## ruthenium (0001) bearing a complete H adlayer in the fcc positions, reacted atomic O (turned into OH (with H from the slab, on Ru)), 0.99 nm⁻² coverage
r²SCAN on r²SCAN+rVV10 geometries results
remark: other products may be lower
Φ (with adsorbate): 4.53 eV

## clean Ir(111), intact adsorbed AlEt3, 0.98 nm⁻² coverage
r²SCAN on r²SCAN+rVV10 geometries results
remark: partly dissociated, with a bond stretched by over 18%
Φ (with adsorbate): 4.44 eV

## clean Co(0001), intact adsorbed HCOOH, 1.19 nm⁻² coverage
r²SCAN on r²SCAN+rVV10 geometries results
Φ (with adsorbate): 4.70 eV

## CoSi₂(111) (bare, Si-Co-Si termination), reacted XeF2 (split into Xe (with no bond to the surface) and 2 × F (on Si)), 0.91 nm⁻² coverage
r²SCAN on r²SCAN+rVV10 geometries results
remark: other products may be lower
Φ (with adsorbate): 5.44 eV

## bare C54-TiSi2(001), intact adsorbed N2H4, coverage 0.64 per nm²
r²SCAN on r²SCAN+rVV10 geometries results
remark: the thin slab distorts; the surface is metastable, as it has a lower form
Φ (with adsorbate): 3.59 eV

## clean TiN(100) slab, intact adsorbed 3-hexyne, 0.86 nm⁻² coverage
r²SCAN on r²SCAN+rVV10 geometries results
remark: a bond of the surface opens
Φ (with adsorbate): 2.91 eV

## clean Cu(111), reacted GeF4 (split into F3Ge (on Cu) and F (on Cu)), 1.14 nm⁻² coverage
r²SCAN on r²SCAN+rVV10 geometries results
remark: other products may be lower
Φ (with adsorbate): 5.96 eV

## clean RuAl(110) slab, reacted GaMe3 (split into CH3Ga (on Ru), CH3 (on Ru) and CH3 (on Al and Ru)), 1.00 nm⁻² coverage
r²SCAN on r²SCAN+rVV10 geometries results
remark: other products may be lower
Φ (with adsorbate): 4.13 eV

## clean W(110), adsorbed product of the step CoCp(CO)2 → Co(C5H5)(CO)* + CO*, 0.88 nm⁻² coverage
r²SCAN on r²SCAN+rVV10 geometries results
remark: the product may have lower forms
Φ (with adsorbate): 4.39 eV

## clean Rh(111), reacted NF3 (split into N (on Rh) and 3 × F (on Rh)), 1.01 nm⁻² coverage
r²SCAN on r²SCAN+rVV10 geometries results
remark: other products may be lower
Φ (with adsorbate): 5.93 eV

## clean Mo(110), intact adsorbed CoCp2, 0.89 nm⁻² coverage
r²SCAN on r²SCAN+rVV10 geometries results
remark: partly dissociated, with a bond stretched by over 18%
Φ (with adsorbate): 3.44 eV

## clean NiAl(110) slab, adsorbed atomic H, 1.08 nm⁻² coverage
r²SCAN on r²SCAN+rVV10 geometries results
Φ (with adsorbate): 4.77 eV